* amorphous In-Ga-Zn-O (In:Ga:Zn = 4:1:1), O atom (bonded to 4 In; 3.11 Å from the defect) at an O vacancy holding one H (charge +1; as H on metal; the missing O was bonded to 3 In; nearest metals In at 2.1 Å, In at 2.2 Å, In at 2.9 Å, In at 3.7 Å and In at 3.7 Å): HSE06 on r2SCAN geometries (remark: such values missed their lab check; a learned potential made the glass) electric quadrupole coupling constant C_Q of the O-17 nucleus 2.48 MHz
* R3m InGaZnO$_{4}$ with 11.1% of the Zn atoms replaced by Mn (1.4×10²¹ cm⁻³), crystal with Ga and Zn in separate layers, periodic array of neutral dopants, at the undoped r2SCAN lattice, no spin-orbit coupling: LAK on r2SCAN geometries (remark: not checked against measurements) doping-induced conduction band edge shift (aligned at the host cores) 0.039 eV, band-unfolding weight of the CBM state 96 %, CBM weight on Mn 2.5 %, CB edge exchange splitting (minority spin minus majority spin) 0.020 eV
* C diffusion along the coincidence interface of Rh(111) with Ti(0001), matched at 16:13 surface cells, rotated by 13.9°, Ti strained by 1.6% and 1.6%: DFT (r2SCAN) (remark: this method missed its lab check; an idealized interface; the defect probably lies lower away from the interface) C interstitial migration barrier along [$\bar{1}$01] 0.77 eV, C interstitial migration barrier along [1$\bar{2}$1] 0.77 eV
* in-layer selenium interstitial in freestanding single-layer 2H-WSe$_{2}$ biaxially stretched by 4%: rev-vdW-DF2 charge state with the lowest formation energy at midgap E$_{F}$ 0.00 e
* IrO$_{2}$ [P4$_{2}$/mnm], Co substituting for Ir: PBEsol on r2SCAN geometries μ(Co) 0 μ_B
* (2×1) Si(001) with H termination everywhere else, band of the symmetric Ge-H stretch of GeH3 bonded to Ge (one mode per cell) at the reacting site after the step Ge2H6(g) → Ge2H5* + H* (at the two atoms of one dimer (bare Ge and bare Ge)), 2.4 nm² cell: rev-vdW-DF2 (remark: not checked against measurements; the product may have lower forms) IR band intensity per simulation cell (electric field along the surface normal) 5.3 km/mol
* amorphous In-Ga-Zn-O (In:Ga:Zn = 2:3:1), Ga atom (bonded to 4 O at 1.85 to 1.87 Å), defect-free, quenched sample 4: LAK on r2SCAN geometries (remark: such values missed their lab check; a learned potential made the glass; the sign means little, as η is near 1) ⁷¹Ga quadrupole coupling C_Q (eQV_zz/h) 12.0 MHz
* antipolar orthorhombic (Pbca) Hf0.5Zr0.5O2, clamped to the polar phase's (101) plane at -2% biaxial strain, in its own lowest orientation, one quasi-random Hf16Zr16O64 cell: DFT (PBEsol) (remark: not checked against measurements) min(a$_{pc}$, b$_{pc}$, c$_{pc}$) 4.934 Å, intermediate pseudocubic lattice constant 5.044 Å, longest pseudocubic lattice constant 5.227 Å
* ZnSe, Li substituting for Zn paired with a missing Se atom, charge +1: DFT (r2SCAN) average net Bader charge of 3 selenium atoms at a distance of 3.0 Å from the defect centre -0.93 e, average net Bader charge of 3 zinc atoms at a distance of 3.7 Å from the defect centre 0.76 e, average net Bader charge of 6 zinc atoms at a distance of 4.2 Å from the defect centre 0.80 e, average net Bader charge of 2 selenium atoms at a distance of 4.2 Å from the defect centre -0.79 e, average net Bader charge of 3 zinc atoms at a distance of 4.9 Å from the defect centre 0.80 e, average net Bader charge of 3 selenium atoms at a distance of 5.2 Å from the defect centre -0.79 e
* diffusion of the interstitial B along the Σ3 (112)[1-10] symmetric tilt grain boundary in CsCl-type NiAl: DFT (r2SCAN) (remark: not checked against measurements) defect segregation energy, E$_{seg}$, from the NiAl bulk to the boundary (negative for attraction) -1.83 eV
* a 4-atom Re cluster on monolayer 1T-HfS2, lowest form found, unreacted with the surface: HSE06+D3(BJ)//r2SCAN+rVV10 (remark: the same calculation in r2SCAN+rVV10 missed its lab check; rests on an intact structure that is metastable against reacting with the surface) energy gain per atom on clustering of isolated adatoms (positive if clustering is favorable) 0.68 eV, cohesive energy per atom of the adsorbed cluster, including its bonding to the surface, vs. free atoms (positive = bound) 4.23 eV, fragmentation energy into adsorbed clusters of 2 and 2 atoms 3.24 eV
* gaseous GaHMeCl, name: chlorohydrido(methyl)gallium: binary-encounter-Bethe (BEB) theory on Hartree-Fock orbitals with an ωB97M-V threshold (remark: this method missed its lab check) maximum total electron-impact ionization cross section 9.39 Å²
* homogeneous gas reaction in which WH$_{3}$(O)Cl and BH$_{3}$ swap ligands to yield WH$_{4}$(O) and BH$_{2}$Cl: r2SCAN-D4//ωB97X-D3(BJ) (remark: not checked against measurements) heat of reaction ΔH at 298 K 98.7 kJ mol⁻¹
* interstitial H near the interface of pseudomorphic Al0.5Ga0.5N on GaN(0001), 5.1 Å into the GaN from interface 2, the N face, (000-1), of GaN against Al0.5Ga0.5N, bonded to 1 N at charge +1, bonded to 3 Ga at charge -1, Fermi level at the VBM of GaN, against H2 molecules: hybrid DFT (HSE06) (remark: one site in one model; not checked against measurements) formation energy (q = 0) 3.02 eV, formation energy (q = -1) 5.03 eV
* HfC [Fm-3m], Ga migration by the interstitial mechanism: optB86b-vdW on r2SCAN geometries (remark: not checked against measurements) migration energy for three-dimensional diffusion 1.85 eV, highest saddle-point energy along the Ga diffusion path relative to bulk Ga 8.91 eV
* amorphous In-Ga oxide (In:Ga = 1:5), In atom (bonded to 6 O and 1 H; to 5 O without the defect; 2.30 Å from the defect) at interstitial H (charge -1; as H on metal; nearest metals Ga at 1.5 Å, In at 2.3 Å, Ga at 2.3 Å, Ga at 3.5 Å and Ga at 3.5 Å): HSE06 on r2SCAN geometries (remark: such values missed their lab check, which had only other elements; a learned potential made the glass; usually not the lowest form at this charge; includes a lasting rearrangement of the glass) ¹¹⁵In nuclear quadrupole coupling constant (C_Q) 354 MHz
* bond scission in Mo(C$_{6}$H$_{6}$)$_{2}$* to give Mo(C$_{6}$H$_{6}$)* and C$_{6}$H$_{6}$* on Mo(321) with a pre-existing CO adlayer of density 6.6 nm⁻², 1.67 nm² cell: rev-vdW-DF2 (remark: the saddle has no imaginary mode on a rigid slab; a lower path may have been missed) molybdenum-carbon distance in the activated complex (bond being broken) 3.06 Å, net Bader charge of the adsorbate at the transition state -1.23 e, zero-point energy correction to the forward activation energy -0.03 eV
* (0001) surface of ruthenium with every fcc hollow occupied by one hydrogen atom, N atom (bonded to 2 C and Al) of intact adsorbed Al(NMe2)3, coverage 0.99 per nm²: r2SCAN on r2SCAN+rVV10 geometries (remark: a bond of the surface opens; the hole is probably overscreened in this small cell) final-state Bader charge of N, including the core-hole charge -1.27 e, change in adsorbate Bader electron population from the ground state to the core-hole state (overestimates electron transfer) 0.48
* methyl-terminated OSG (SiCOH) with Me/Si ≈ 0.33 (Si$_{30}$C$_{10}$O$_{55}$H$_{30}$ cell), reaction Si-O + CH3OH → Si-OCH3 + H-O of one molecule with one Si-O bond, mean over 3 typical bonds: rev-vdW-DF2 on r2SCAN+rVV10 geometries (remark: the same calculation in r2SCAN+rVV10 missed its lab check on reaction energies; the glass is a bond-switching model) ΔE$_{rxn}$ (vs. free molecule + empty glass, negative = favourable) 0.37 eV
* amorphous Ga-Zn oxide (Ga:Zn = 1:2), Zn atom (bonded to 4 O; 3.50 Å from the defect) at interstitial H (charge -1; as H on metal; nearest metals Zn at 1.6 Å, Zn at 1.7 Å, Zn at 2.0 Å, Zn at 2.7 Å and Zn at 3.4 Å): DFT (r2SCAN) (remark: such values missed their lab check; a learned potential made the glass; usually not the lowest form at this charge; the sign means little, as η is near 1) ⁶⁷Zn quadrupole coupling constant (C_Q) -31.2 MHz, asymmetry parameter η of the electric field gradient tensor 0.95
* orthorhombic Hf$_{0.5}$Zr$_{0.5}$O$_{2}$ (Pbcn, nonpolar) doped with 3.12 cation% Al and 1.56 anion% H, stress-free, one quasi-random Zr16Hf15AlO63H cell: r2SCAN+rVV10 (remark: not checked against measurements) relative energy (polar Pca2_1 phase = 0) 83.8 meV per formula unit
* amorphous TiSi2O6, one Ne atom, at one cell's bottleneck, in a ring of 1 Ti, 7 Si and 8 O atoms, centred 1.75 Å from the nearest atom of the undisturbed glass, closest contact Ne to O 2.46 Å: transition-state theory on r2SCAN+rVV10 (remark: not checked against measurements; a learned potential made the glass; uncertain by an order of magnitude or more; a real film may be far more permeable) log₁₀[P/(mol m⁻¹ s⁻¹ Pa⁻¹)] (that cell, dilute gas, 25 °C) -19.0, log₁₀[P/(mol m⁻¹ s⁻¹ Pa⁻¹)] (that cell, dilute gas, 200 °C) -17.1, log₁₀[P/(mol m⁻¹ s⁻¹ Pa⁻¹)] (that cell, dilute gas, 400 °C) -16.1, log₁₀[P/(mol m⁻¹ s⁻¹ Pa⁻¹)] (that cell, dilute gas, 900 °C) -15.1
* amorphous In-Ga-Zn oxide (In:Ga:Zn = 1:4:1), Ga atom (bonded to 4 O at 1.82 to 1.85 Å) (the lower in coupling of 2 such), defect-free, quenched sample 4: LAK on r2SCAN geometries (remark: such values missed their lab check; a learned potential made the glass) ⁷¹Ga quadrupole coupling C_Q (eQV_zz/h) -11.8 MHz
* HNMe2 adsorbed on Pt(111), with a quarter layer of O in fcc hollows (2×2), coverage 0.94 per nm², intact: rev-vdW-DF2 shortest bond from adsorbate N to surface Pt 2.21 Å